- reaction in which SiHCl inserts into the bond between FH2Si and NH2: CCSD(T) at the basis limit insertion TS energy relative to isolated reactants -24.42 kJ mol⁻¹, reaction energy E_rxn -162.04 kJ mol⁻¹
- reaction in which SiH(SiH3) inserts into the bond between H3Si and OSiH3: CCSD(T) (PySCF, basis: cc-pV(T+d)Z) insertion TS energy relative to isolated reactants -22.05 kJ mol⁻¹
- insertion reaction SiCl2 + ClH2Si–Cl → ClH2Si–SiCl2–Cl: CCSD(T) (Psi4, basis: cc-pV(T+d)Z) insertion TS energy relative to isolated reactants 52.83 kJ mol⁻¹
- reaction in which Al(CH3) inserts into the bond between H3Si and SiH2F: CCSD(T) (Psi4, basis: cc-pV(T+d)Z) insertion TS energy relative to isolated reactants 64.32 kJ mol⁻¹
- the insertion of Al(OH) into H3C-SiH3: ωB97M-V (PySCF, def2-TZVPD, basis: cc-pV(T+d)Z) insertion TS energy relative to isolated reactants 184.29 kJ mol⁻¹
- reaction in which SnHF inserts into the bond between H3Si and AsH2: ωB97M-V (PySCF) insertion TS energy relative to isolated reactants 89.03 kJ mol⁻¹
- reaction in which GeH2 inserts into the bond between H3Si and OH: CCSD(T) at the basis limit insertion TS energy relative to isolated reactants 27.13 kJ mol⁻¹, reaction energy E_rxn -93.03 kJ mol⁻¹
- reaction in which AlCl inserts into the bond between H3C and SiH3: CCSD(T) at the basis limit insertion TS energy relative to isolated reactants 178.34 kJ mol⁻¹, reaction energy E_rxn -68.95 kJ mol⁻¹, singlet–triplet gap of the inserting species 290.86 kJ mol⁻¹
- insertion reaction SiH2 + ClH2Si–Cl → ClH2Si–SiH2–Cl: CCSD(T) at the basis limit insertion TS energy relative to isolated reactants -6.19 kJ mol⁻¹, reaction energy E_rxn -212.21 kJ mol⁻¹
- reaction in which SiH2 inserts into the bond between H3Si and GeH3: CCSD(T) at the basis limit insertion TS energy relative to isolated reactants 9.29 kJ mol⁻¹, reaction energy E_rxn -229.73 kJ mol⁻¹
- the insertion of Si(SiH3)2 into H3Si-OSiH3: CCSD(T) at the basis limit insertion TS energy relative to isolated reactants -28.37 kJ mol⁻¹, reaction energy E_rxn -208.52 kJ mol⁻¹
- reaction in which BF inserts into the bond between H3C and SiH3: CCSD(T) at the basis limit insertion TS energy relative to isolated reactants 140.34 kJ mol⁻¹, reaction energy E_rxn -177.43 kJ mol⁻¹, singlet–triplet gap of the inserting species 352.78 kJ mol⁻¹